First-principles data

Task: estimate the an independent-particle absorption spectrum (r2SCAN, shifted to G0W0's gap) result for Ba3Si2O4Te3 [No. 160].
Answer: double refraction for 285 nm light 0.257, real part of the complex refractive index at 285 nm 2.60 and calculated blueshift of the optical absorption onset from the electronic band gap 0.71 eV

In the lab, BaSnO3 (Pm-3m) shows a refractive index of 2.35 (cubic perovskite, single crystal, at 355 nm).
Q: What does an independent-particle absorption spectrum (r2SCAN, shifted to G0W0's gap) give for cubic perovskite BaSnO3?
A: The double refraction for 285 nm light is 0.000, the real part of the complex refractive index at 285 nm is 2.11 and the calculated blueshift of the optical absorption onset from the electronic band gap is 0.47 eV.